First-principles data

KBiSSe (11-20) [R3m], thickness t = 10.4 Å
functional: r²SCAN
surface energy: 0.44 J/m²

Y3IrNi2Al3 [P-62m], (10-10) surface, 6.0 Å film
functional: PET-OMat-S (machine-learned potential)
surface energy: 1.28 J/m²

red copper oxide (101) [P4_32_12], thickness t = 7.0 Å
functional: HSE06
remark: doubtful: it includes the strain energy of another functional's geometry
surface energy: 0.42 J/m²

Pd2Te3 [R-3], (11-20) surface, 10.6 Å film
functional: HSE06
remark: doubtful: it includes the strain energy of another functional's geometry
surface energy: 0.29 J/m²

CaNiSb2 (100) [P4/nmm], thickness t = 6.5 Å
functional: r2SCAN+rVV10
surface energy: 0.95 J/m²

PtAg3 [I4/mmm], (100) surface, 6.1 Å film
functional: MACE-MPA-0 (machine-learned potential)
surface energy: 1.03 J/m²

TiTaZnC (11-20) [R3m], thickness t = 6.1 Å
functional: SevenNet-0 (machine-learned potential)
surface energy: 2.09 J/m²

Sc5Ir4In (110) [P4/mmm], thickness t = 8.8 Å
functional: optB88-vdW
remark: doubtful: it includes the strain energy of another functional's geometry
surface energy: 1.90 J/m²

ytterbium trialuminide (311) [Pm-3m], thickness t = 7.6 Å
functional: MS-B86bl
remark: doubtful: it includes the strain energy of another functional's geometry
surface energy: 0.94 J/m²

RbAgGaF6 (100) [C2], thickness t = 11.5 Å
functional: HSE06
remark: doubtful: it includes the strain energy of another functional's geometry
surface energy: 0.18 J/m²

Sc4RuAg3 (110) [P4/mmm], thickness t = 6.9 Å
functional: PBEsol
surface energy: 1.43 J/m²

stannite Cu2CdSiTe4 (100), thickness t = 9.1 Å
functional: r²SCAN
remark: doubtful: it includes the strain energy of another functional's geometry
surface energy: 0.67 J/m²